Simulation summary

At the level of a collision-limit estimate on CCSD(T)//PBE0-D3(BJ), the gas-phase reaction YCp2Br → YCp2 + Br (remark: not checked against measurements; the program warned about an electronic state) shows an upper limit of log10 k∞ (k∞ in s⁻¹) at 200 °C of -36.3, an upper limit of log10 k∞ (k∞ in s⁻¹) at 300 °C of -27.1 and an upper limit of log10 k∞ (k∞ in s⁻¹) at 400 °C of -20.6.
According to a collision-limit estimate on ωB97M-V//PBE0-D3(BJ), the gas-phase reaction Rh(Me-amd)(CO)2 → Rh(CO)2 + Me-amd (Me-amd: N,N'-dimethylacetamidinato) (remark: not checked against measurements; unsure, as CCSD(T) disagrees) has an upper limit of log10 k∞ (k∞ in s⁻¹) at 400 °C of -8.0.